formula & system & method & remark & result \\
\hline
fluorine substituting for oxygen in amorphous InGaZnO$_{4}$ generated with a cooling rate of 3 K/ps & at the oxygen site whose three bonds to gallium measured 1.89, 1.89 and 1.92 Å before defect formation & HSE06 & a learned potential made the glass; not checked against measurements; one site in one model; includes a lasting rearrangement of the glass & transition level below conduction band (+1/-1) -0.65 eV \\
one F atom replacing one O atom in amorphous In-Ga oxide (In:Ga atomic ratio 1:1) & at the oxygen site whose three bonds to indium measured 2.05, 2.06 and 2.09 Å before defect formation & HSE06 & a learned potential made the glass; not checked against measurements; one site in one model; the ion has left its site, so it's more like an interstitial near a neutral vacancy & transition level below conduction band (+1/-1) -0.57 eV \\
Cl on O's site in amorphous In-Zn oxide (In:Zn = 1:2) & at an O site originally bonded to Zn at 1.88 Å, In at 2.03 Å, In at 2.05 Å & r2SCAN & a learned potential made the glass; not checked against measurements; one site in one model; the ion has left its site, so it's more like an interstitial near a neutral vacancy; includes a lasting rearrangement of the glass; in a larger cell the conduction band may take its electrons & transition level below conduction band (+1/-1) -0.70 eV \\
N on O's site in amorphous In-Ga-Zn oxide (In:Ga:Zn = 2:3:1) & at an O site originally bonded to Ga at 1.81 Å, Ga at 1.87 Å, In at 2.25 Å & HSE06 & a learned potential made the glass; not checked against measurements, and a related check on crystals missed; the RPA puts such levels lower in energy; one site in one model & transition level below conduction band (+1/-1) 1.17 eV \\
interstitial O in non-crystalline Ga$_{2}$O$_{3}$ & site where the 0 charge state forms a peroxide anion, each O coordinated to two Ga, at 1.95 and 2.10 Å for one O and 1.93 and 2.01 Å for the other & DD-PBE0 & a learned potential made the glass; not checked against measurements, and a related check on crystals missed; one site in one model & transition level below conduction band (0/-2) 2.14 eV; transition level above valence band (0/-2) 2.78 eV \\
one N atom replacing one O atom in amorphous In-Ga oxide (In:Ga atomic ratio 1:5) & at the oxygen site whose three bonds to gallium measured 1.85, 1.90 and 1.91 Å before defect formation & HISS & a learned potential made the glass; not checked against measurements, and a related check on crystals missed; one site in one model & transition level below conduction band (+1/-1) 2.11 eV; transition level above valence band (+1/-1) 2.16 eV \\
O-O dimer formed by self-trapped holes (peroxide, defect charge +2) in an amorphous oxide with cation ratio In:Ga:Zn = 3:2:1 & on atoms within a few Å of an O site at the top of the valence band, originally bonded to Zn at 1.90 Å, Ga at 1.90 Å, Zn at 1.97 Å, In at 2.18 Å & HSE06 & a learned potential made the glass; not checked against measurements, and a related check on crystals missed; one site in one model & transition level below conduction band (+2/0) 1.51 eV; transition level above valence band (+2/0) 0.87 eV \\
O interstitial in amorphous In-Ga-O (In:Ga = 3:1) & peroxo site, q = 0 geometry: d(O–Ga) = 1.95 Å, d(O–In) = 2.22 Å, d(O′–Ga) = 1.93 Å, d(O′–In) = 2.33 Å & HISS & a learned potential made the glass; not checked against measurements, and a related check on crystals missed; one site in one model & transition level below conduction band (0/-2) 0.82 eV; transition level above valence band (0/-2) 2.38 eV \\
an O vacancy in amorphous Ga-Zn oxide (Ga:Zn = 5:1) & 174-atom sample no. 7 & r2SCAN & a learned potential made the glass; not checked against measurements; the RPA puts such levels lower in energy & transition level below conduction band (+2/0, between each charge's most stable site) 0.09 eV \\
hydrogen interstitial (H_i) in a-In-Ga-Zn-O with In:Ga:Zn = 2:2:1 & independent structural model 6 with 168 atoms & HSE06 & a learned potential made the glass; not checked against measurements; the RPA puts such levels lower in energy & transition level below conduction band (+1/-1, between each charge's most stable site, counting only the hydride at -1) -0.78 eV; transition level below conduction band (+1/-1, between each charge's most stable site) -0.53 eV \\
interstitial O$_{2}$ molecule in amorphous In-Ga-Zn oxide (In:Ga:Zn = 10:1:1) & site: beside a void, form at q = 0: triplet O$_{2}$, metal bonds: none on either O & r2SCAN & a learned potential made the glass; not checked against measurements, and a related check on crystals missed; one site in one model & transition level below conduction band (0/-1) 0.18 eV \\
an O vacancy in amorphous In-Zn oxide (In:Zn = 1:5) & 150-atom sample no. 5 & HSE06 (relaxed in HSE06) & a learned potential made the glass; not checked against measurements; the RPA puts such levels lower in energy & transition level below conduction band (+2/0, between each charge's most stable site) -0.05 eV \\
O interstitial in amorphous Ga-Zn-O (Ga:Zn = 1:5) & at a site where it relaxes in charge state 0 to a peroxide ion, with O–Zn bonds of 2.01, 2.05 and 2.08 Å on one O and 2.00 and 2.14 Å on the other & HISS & a learned potential made the glass; not checked against measurements, and a related check on crystals missed; a single hole may be bound too weakly; one site in one model; a lower form of another sort isn't counted & transition level below conduction band (0/-1) 0.70 eV; transition level above valence band (0/-1) 2.77 eV \\
fluorine substituting for oxygen in amorphous indium gallium zinc oxide (In:Ga:Zn = 1:2:1) & at the oxygen site whose three bonds to gallium measured 1.88, 1.93 and 1.98 Å before defect formation & HISS & a learned potential made the glass; not checked against measurements; one site in one model; includes a lasting rearrangement of the glass & transition level below conduction band (+1/-1) -0.81 eV \\
nitrogen substituting for oxygen in amorphous indium gallium zinc oxide (In:Ga:Zn = 5:1:3) & at an O position whose bonds measured 1.90 and 2.10 Å to Zn and 2.11 and 2.15 Å to In before the defect was created & DD-PBE0 & a learned potential made the glass; not checked against measurements, and a related check on crystals missed; one site in one model & transition level below conduction band (+1/-1) 0.91 eV; transition level above valence band (+1/-1) 1.97 eV \\
N on O's site in amorphous Ga-Zn oxide (Ga:Zn = 2:1) & at an O site originally bonded to Ga at 1.84 Å, Ga at 1.86 Å, Ga at 1.87 Å & HSE06 (relaxed in HSE06) & a learned potential made the glass; not checked against measurements, and a related check on crystals missed; the RPA puts such levels lower in energy; one site in one model & transition level below conduction band (+1/-1) 1.61 eV \\
interstitial O$_{2}$ in amorphous In-Ga-O (In:Ga = 1:2) & site: beside a void, form at q = 0: triplet O$_{2}$, metal bonds: none on either O & HISS & a learned potential made the glass; not checked against measurements, and a related check on crystals missed; one site in one model & transition level below conduction band (0/-2) 1.42 eV; transition level below conduction band (0/-1) 1.93 eV; transition level below conduction band (-1/-2) 0.92 eV \\
interstitial H in amorphous In-Ga oxide (In:Ga = 2:1) & mean over samples & HSE06 & a learned potential made the glass; not checked against measurements; the RPA puts such levels lower in energy & transition level below conduction band (+1/-1, between each charge's most stable site, counting only the hydride at -1) -1.12 eV \\
interstitial O in amorphous In-Ga-Zn oxide (In:Ga:Zn = 3:1:1) & at a site where it rests at charge 0 as a peroxide ion, with O bonded to In at 2.19 Å, In at 2.24 Å, and O bonded to Zn at 2.05 Å, In at 2.21 Å, In at 2.22 Å & HSE06 (relaxed in HSE06) & a learned potential made the glass; not checked against measurements, and a related check on crystals missed; one site in one model & transition level below conduction band (0/-1) 0.37 eV; transition level below conduction band (-1/-2) 0.96 eV; transition level above valence band (0/-2) 1.66 eV; transition level above valence band (0/-1) 1.96 eV; transition level above valence band (-1/-2) 1.37 eV \\
interstitial O in amorphous In-Zn oxide (In:Zn = 1:3) & at a site where it rests at charge 0 as a peroxide ion, with O bonded to Zn at 1.98 Å, In at 2.13 Å, and O bonded to Zn at 1.95 Å, Zn at 2.16 Å, Zn at 2.19 Å & r2SCAN & a learned potential made the glass; not checked against measurements, and a related check on crystals missed; a single hole may be bound too weakly; one site in one model & transition level below conduction band (0/-1) 0.75 eV; transition level below conduction band (-1/-2) 0.51 eV; transition level above valence band (0/-1) 0.19 eV; transition level above valence band (-1/-2) 0.44 eV \\
interstitial O$_{2}$ molecule in amorphous In-Ga-Zn oxide (In:Ga:Zn = 5:1:6) & at a site beside a void where it rests at charge 0 as a triplet O2 molecule, with O bonded to Zn at 2.41 Å, and O bonded to Zn at 2.44 Å, Zn at 2.47 Å & r2SCAN & a learned potential made the glass; not checked against measurements, and a related check on crystals missed; one site in one model; in a larger cell the conduction band may take its electrons & transition level below conduction band (0/-2) 0.15 eV; transition level below conduction band (-1/-2) -0.03 eV \\
cadmium on the boron site in freestanding monolayer h-BN & - & r2SCAN+rVV10 & the conduction band edge is a weakly bound state; such values missed their lab check & transition level below conduction band (+1/0) 5.43 eV; transition level below conduction band (0/-1) 3.31 eV \\
hydrogen interstitial (H_i) in a-In-Ga-Zn-O with In:Ga:Zn = 4:2:3 & mean of the samples & DD-PBE0 & a learned potential made the glass; not checked against measurements & transition level below conduction band (+1/-1, between each charge's most stable site, counting only the hydride at -1) -0.59 eV \\
nitrogen substituting for oxygen in amorphous indium gallium zinc oxide (In:Ga:Zn = 1:3:2) & at the oxygen site whose three bonds to gallium measured 1.87, 1.87 and 1.88 Å before defect formation & r2SCAN & a learned potential made the glass; not checked against measurements, and a related check on crystals missed; the RPA puts such levels lower in energy; one site in one model & transition level below conduction band (+1/-1) 1.22 eV \\